Formula; System; Functional; Remark; Result
alpha-quartz SiO2; vanadium replacing silicon, N↑ − N↓ equivalent to 1 μB at q = 0 and 2 μB at q = -1; HISS; such barriers missed their lab check, and real ones can be far lower; "height of the crossing point above the initial-state minimum in the configuration coordinate diagram, electron capture at q = 0 1.00 eV; nonradiative electron capture barrier in the Marcus approximation, charge state 0 before capture 0.96 eV"
a single Cu adatom at a B step (with a triangular microfacet) of Al(111); -; RPBE; the same calculation in r2SCAN+rVV10 missed its lab check on barriers; "upper-terrace diffusion barrier (hopping) 0.043 eV; edge-diffusion activation barrier at the lower step edge (hop mechanism) 0.395 eV; Ea for step descent by hopping (initial state at the upper step edge) 0.267 eV; additional step-edge barrier for hopping down, taken as descent saddle energy minus terrace saddle energy 0.182 eV; interlayer diffusion barrier by the exchange (push-out) mechanism, from the upper step edge 0.029 eV; Ehrlich-Schwoebel (ES) barrier, exchange mechanism, as descent saddle minus terrace saddle -0.056 eV"
Si; point defect Ge(i), total magnetization (μB): 1 for q = +1, 0 for q = 0, metastable minimum for q = 0; r2SCAN meta-GGA; "one charge is never the lowest (negative U); one vibration describes it poorly; from an extrapolated curve; such values missed their lab check"; Huang–Rhys S of the final charge state 0 after a vertical transition at the geometry of charge state +1 24
gas-phase oxidative addition WCp2 + NH3 → WH(NH2)Cp2; -; r2SCAN-D4//ωB97X-D3(BJ); "the same calculation in ωB97M-V missed its lab check on activation energies; strong spin-orbit coupling is left out"; enthalpic barrier at 298 K from infinitely separated reactants along the singlet reaction path 21.1 kJ/mol